DFT results

Compound, Space group, Method, Remark, top zone-centre optical mode [cm⁻¹]
Ta2Mo3 intermetallic, "P4/mmm, #123", EAM (force field), without LO-TO splitting, 226
Ta8Ni, I4/mmm, SevenNet-l3i5 (machine-learned potential), without LO-TO splitting, 154
ScMn2Al5, I4/mmm, PET-OMat-S (machine-learned potential), without LO-TO splitting, 346
PdNi5 intermetallic, "P-62m, #189", SevenNet-0 (machine-learned potential), without LO-TO splitting, 279
CrCo5 intermetallic, "Cm, #8", r2SCAN, doubtful; without LO-TO splitting, 295
Ca2MgIn6 intermetallic, "P-3m1, #164", PBEsol, without LO-TO splitting, 287
Sc2CoSiGe, "C2/m, #12", PBEsol, without LO-TO splitting, 418
Mg2SnSiAs4, "I-4, #82", MACE-MPA-0 (machine-learned potential), without LO-TO splitting, 355
hafnium cobalt arsenide HfCo4As2, "P42/mnm, #136", PBEsol, without LO-TO splitting, 337
Sc3Ag2Ga4 intermetallic, "C2/m, #12", SevenNet-l3i5 (machine-learned potential), without LO-TO splitting, 222
iron cobalt gallium silicide FeCoGaSi, "F-43m, #216", r2SCAN, without LO-TO splitting, 311
In5As2Sb3, "Cm, #8", SevenNet-l3i5 (machine-learned potential), without LO-TO splitting, 192
NaGeSb, "P63mc, #186", PET-OMat-S (machine-learned potential), without LO-TO splitting, 218
CdHg4SeTe4, "Imm2, #44", Stillinger-Weber (force field), without LO-TO splitting, 201
Mg4Ag3Ge, R-3m, PBEsol, without LO-TO splitting, 241
sodium cadmium titanium oxide Na2CdTiO4, "I-4, #82", MACE-MPA-0 (machine-learned potential), without LO-TO splitting, 700